Calculated properties

- amorphous In-Zn mixed oxide with a molar In-to-Zn ratio of 5:1, In atom (bonded to 6 O at 2.07 to 2.36 Å), quenched structure 4, no defects: HSE06 on r2SCAN geometries (remark: such values missed their lab check, which had only other elements; a learned potential made the glass) C_Q (e²qQ/h) of ¹¹⁵In -249 MHz
- amorphous In-Zn mixed oxide with a molar In-to-Zn ratio of 2:1, In atom (bonded to 5 O; to 6 O without the defect; 2.57 Å from the defect) at an O vacancy with one H 2.5 Å away (charge -1; as H on metal; the missing O was bonded to 4 In; the metals nearest to the vacant site are In at 1.6 Å, In at 1.9 Å, In at 2.4 Å, In at 2.6 Å and Zn at 3.6 Å): LAK on r2SCAN geometries (remark: such values missed their lab check, which had only other elements; a learned potential made the glass; it may ionize in a larger cell; metals trap two of the electrons, and in HSE06 such forms are almost never as stable as charge +1) C_Q (e²qQ/h) of ¹¹⁵In 281 MHz
- amorphous In-Zn mixed oxide with a molar In-to-Zn ratio of 1:1, In atom (bonded to 4 O; to 5 O without the defect; 2.51 Å from the defect) at an O vacancy (charge +2; the missing O was bonded to 4 In; nearest metals In at 1.7 Å, In at 2.5 Å, In at 2.7 Å, In at 2.7 Å and Zn at 3.5 Å): LAK on r2SCAN geometries (remark: such values missed their lab check, which had only other elements; a learned potential made the glass; the structure isn't a minimum in HSE06; the sign means little, as η is near 1) C_Q (e²qQ/h) of ¹¹⁵In -156 MHz
- amorphous In-Ga mixed oxide with a molar In-to-Ga ratio of 2:1, In atom (bonded to 6 O at 2.12 to 2.29 Å), quenched structure 7, no defects: HSE06 on r2SCAN geometries (remark: such values missed their lab check, which had only other elements; a learned potential made the glass) C_Q (e²qQ/h) of ¹¹⁵In 144 MHz
- In-Ga-Zn oxide (amorphous, 4:1:1 metal atomic ratio), In atom (bonded to 5 O; to 6 O without the defect; 2.31 Å from the defect) at an O vacancy (charge 0; the missing O was bonded to 3 In and 2 Zn; nearest metals In at 1.5 Å, In at 2.3 Å, In at 2.4 Å, Zn at 2.4 Å and Zn at 2.5 Å): DFT (r2SCAN) (remark: such values missed their lab check, which had only other elements; a learned potential made the glass; the sign means little, as η is near 1) C_Q (e²qQ/h) of ¹¹⁵In -156 MHz, asymmetry ηQ of the quadrupole coupling tensor 0.91
- amorphous In-Ga-Zn oxide (In:Ga:Zn = 2:3:1), In atom (bonded to 5 O; to 4 O without the defect; 2.72 Å from the defect) at interstitial H (charge -1; as a hydroxyl; nearest metals Ga at 2.5 Å, In at 2.6 Å, In at 2.7 Å, In at 3.0 Å and In at 3.2 Å): DFT (r2SCAN) (remark: such values missed their lab check, which had only other elements; a learned potential made the glass; it may ionize in a larger cell; metals trap two of the electrons, and in HSE06 such forms are almost never as stable as charge +1) C_Q (e²qQ/h) of ¹¹⁵In -233 MHz, asymmetry ηQ of the quadrupole coupling tensor 0.76
- In-Ga-Zn oxide (amorphous, 3:2:1 metal atomic ratio), In atom (bonded to 5 O at 2.03 to 2.28 Å), quenched structure 8, no defects: HSE06 on r2SCAN geometries (remark: such values missed their lab check, which had only other elements; a learned potential made the glass) C_Q (e²qQ/h) of ¹¹⁵In 271 MHz
- In-Ga-Zn oxide (amorphous, 1:4:1 metal atomic ratio), In atom (bonded to 6 O; 3.95 Å from the defect) at an O vacancy (charge 0; the missing O was bonded to 1 In and 2 Ga; nearest metals Ga at 1.3 Å, In at 1.9 Å, Ga at 2.0 Å, Zn at 3.3 Å and Ga at 3.4 Å): LAK on r2SCAN geometries (remark: such values missed their lab check, which had only other elements; a learned potential made the glass) C_Q (e²qQ/h) of ¹¹⁵In -165 MHz